Within r2SCAN molecular dynamics, the recoil ejection of Si from the surface of amorphous Si<sub>3</sub>N<sub>4</sub> bearing NH<sub>2</sub> and NH, reconstructed and then loaded with 3.4 HF per square nanometre (kick along the outward normal to the Si atom and not to its ligands, which has 3 Si-N and 1 Si-F bonds to the surface or its ligands and lies 2.02 Å below the highest atom, 1.16 nm² cell at 0 K) (remark: not checked against measurements; it probably has to squeeze past another atom; a learned potential made the glass; from the kinematics of one elastic head-on hit from behind, so not a sputtering threshold) is found to have a minimum incident He ion energy to reach the recoil threshold of 42.4 eV, a minimum incident Ne ion energy to reach the recoil threshold of 19.0 eV, a minimum incident Ar ion energy to reach the recoil threshold of 19.1 eV, a minimum incident Kr ion energy to reach the recoil threshold of 24.6 eV, a minimum incident Xe ion energy to reach the recoil threshold of 31.9 eV and an electron beam energy at the knock-on threshold of 198 keV.
Within r2SCAN molecular dynamics, the recoil ejection of Ti from the surface of bare TiN(111), ending in Ti (kick along the outward normal to the Ti atom, which has 3 Ti-N bonds to the surface and is outermost, 0.93 nm² cell at 0 K) (remark: not checked against measurements; r2SCAN probably overstates the slab's magnetism; the free atom's calculated spin isn't the real one's; from the kinematics of one elastic head-on hit from behind, so not a sputtering threshold) is found to have a minimum incident He ion energy to reach the recoil threshold of 24.6 eV, a minimum incident Ne ion energy to reach the recoil threshold of 8.41 eV, a minimum incident Ar ion energy to reach the recoil threshold of 7.07 eV, a minimum incident Kr ion energy to reach the recoil threshold of 7.58 eV, a minimum incident Xe ion energy to reach the recoil threshold of 8.96 eV and an electron beam energy at the knock-on threshold of 135 keV.
Within r2SCAN molecular dynamics, the recoil ejection of Br from the surface of initially adsorbate-free Mo(110) slab with Br added at an areal density of 7.2 nm⁻² (outward normal impulse on an outermost bromine atom bound to the surface via 3 molybdenum neighbors, 0.84 nm² simulation cell at 0 K) (remark: this method missed its lab check on differences between elements' cohesive energies; the fragment may still share charge with the slab where its flight was stopped; from the kinematics of one elastic head-on hit from behind, so not a sputtering threshold) is found to have a minimum incident He ion energy to reach the recoil threshold of 21.9 eV, a minimum incident Ne ion energy to reach the recoil threshold of 6.18 eV, a minimum incident Ar ion energy to reach the recoil threshold of 4.48 eV, a minimum incident Kr ion energy to reach the recoil threshold of 3.98 eV, a minimum incident Xe ion energy to reach the recoil threshold of 4.23 eV and an electron beam energy at the knock-on threshold of 129 keV.
The recoil ejection of Sr from the surface of bare tetragonal SrTiO3(001), TiO2-ended (strontium at a depth of 1.85 Å from the slab's highest atom, attached through 12 Sr–O bonds, recoiling perpendicularly outward, 0 K, 1.21 nm² cell) was studied in r2SCAN molecular dynamics (remark: not checked against measurements; it probably has to squeeze past another atom; from the kinematics of one elastic head-on hit from behind, so not a sputtering threshold), where its minimum incident He ion energy to reach the recoil threshold equals 127 eV, its minimum incident Ne ion energy to reach the recoil threshold equals 34.9 eV, its minimum incident Ar ion energy to reach the recoil threshold equals 24.7 eV, its minimum incident Kr ion energy to reach the recoil threshold equals 21.2 eV, its minimum incident Xe ion energy to reach the recoil threshold equals 22.1 eV and its electron beam energy at the knock-on threshold equals 551 keV.
Within r2SCAN molecular dynamics, the recoil ejection of H from the surface of Si(100)-(2×1), with one OH and one H on each dimer, and every OH on the same side of the row (kick along the outward normal to the H atom, which has 1 H-Si bond to the surface and lies 0.64 Å below the highest atom, 1.18 nm² cell at 0 K) (remark: this method missed its lab check on differences between elements' cohesive energies; from the kinematics of one elastic head-on hit from behind, so not a sputtering threshold) is found to have a minimum incident He ion energy to reach the recoil threshold of 5.59 eV, a minimum incident Ne ion energy to reach the recoil threshold of 19.8 eV, a minimum incident Ar ion energy to reach the recoil threshold of 37.4 eV, a minimum incident Kr ion energy to reach the recoil threshold of 76.5 eV, a minimum incident Xe ion energy to reach the recoil threshold of 119 eV and an electron beam energy at the knock-on threshold of 1.65 keV.